Calculated properties

1. methylated amorphous SiO₂ as a model for SiOCH, with 2.8 Si–CH₃ nm⁻² and 1.4 OH nm⁻², reaction C8H18O3P* + H2 → OctPO3H2 + H* at a full inhibitor layer of octylphosphonic acid (bound by OctPO3H2 + OH* → PC8H18O3* + H2O; 0.7 per nm²), 1.45 nm² of surface per supercell: rev-vdW-DF2//r2SCAN+rVV10 (remark: r2SCAN+rVV10 missed its lab check on layers' densities and losses; one patch of a glass that a learned potential made; the slab may have a lower form) E(adsorbed products) − E(separated reactants) 0.89 eV, reaction energy between isolated reactants and isolated products 1.59 eV, byproduct desorption energy, E_des 0.69 eV
2. In adatom on bare InP(110): transition-state theory on r2SCAN+rVV10 (remark: this method missed its lab check on barriers) per-path rate constant for hopping in the lowest-barrier direction at 25 °C 8.4e+08 s⁻¹, per-path rate constant for hopping in the lowest-barrier direction at 100 °C 3.7e+09 s⁻¹, per-path rate constant for hopping in the lowest-barrier direction at 250 °C 2e+10 s⁻¹, per-path rate constant for hopping in the lowest-barrier direction at 400 °C 5.1e+10 s⁻¹
3. β-Ga₂O₃ [C2/m, No. 12], B(Ga) defect, 4i Wyckoff site, 4 O neighbours, mean distance 1.85 Å: HSE06 lowest stable charge state 0.00 e
4. reaction cyclo[CH₂CH₂CH₂CH₂CH₂]* → cyclo[CH₂CH₂CH₂CH₂CH]* + H* on Si-terminated Mo₃Si(110): r2SCAN+rVV10//rev-vdW-DF2 (remark: not checked against measurements) ΔE_rxn (species adsorbed separately) 0.10 eV
5. GaN, Re(Ga) defect, spin-polarized, total moment 1 μB at charge state +1 and 0 μB at charge state 0: HISS (remark: such barriers missed their lab check, and real ones can be far lower) classical barrier to electron trapping by the defect in charge state +1, from configuration-coordinate curves 0.04 eV, Eb (Marcus), electron capture, q = +1 0.04 eV
6. Al₂Ti [Cmmm, No. 65], 0.2 at.% off stoichiometry on the Ti-rich side, lattice constants a < b: PBEsol + transition-state theory with r2SCAN vibrations (remark: the same calculation in r2SCAN missed its lab check on diffusion in compounds; a lower path may exist) Ea of Ti net-transport diffusivity (not tracer) at 300 °C, ∥ c 2.56 eV, log₁₀(Dc / cm² s⁻¹) for net Ti transport at 100 °C (non-tracer) -38.8, log₁₀(Dc / cm² s⁻¹) for net Ti transport at 300 °C (non-tracer) -26.7, log₁₀(Dc / cm² s⁻¹) for net Ti transport at 400 °C (non-tracer) -23.4
7. single La atom inserted into the a-Si:H network at 10 at.% H, net charge +1, Fermi energy at midgap, cell average over ground-state sites: r2SCAN (remark: not checked against measurements; a learned potential made the glass; the glass settled further in some cells) E_sol (ref. bulk La) -2.05 eV, solution energy relative to an isolated La atom -5.98 eV
8. Si(100)-(2×1), with one OH and one H on each dimer, and every OH on the same side of the row, etch step (*Si)2(*SiH)Si(OH) + HF(g) → (*Si)(*SiH)SiF(OH) + *SiH (HF breaking the Si-Si back bond), 1.18 nm² cell: r2SCAN+rVV10 (remark: this method missed its lab check on barriers) Ea from the adsorbed state 1.81 eV, ΔETS (relative to the separated reactants) 1.08 eV, activation energy of the reverse reaction 1.98 eV